Computed values

InAlAsSb in P4/mmm; HSE12; calculated VBM–CBM gap 0.0 eV
Nb6V in R-3; vdW-DF-cx; calculated VBM–CBM gap 0.0 eV
CuMo2Al3 in P4/mmm, under biaxial strain of +2% in the (001) plane; HSE06; calculated VBM–CBM gap 0.0 eV
AgLaSeSO8 in P3m1, under biaxial strain of +2.4% in the (0001) plane, other dimensions fixed; TM; calculated VBM–CBM gap 3.0 eV